Simulation summary

monoclinic Ba₂SrWO₆ (barium strontium tungsten oxide) in C2/m, (010) biaxial strain, ε = +2.25% by PBEsol → cell volume per atom 16.0 A^3/atom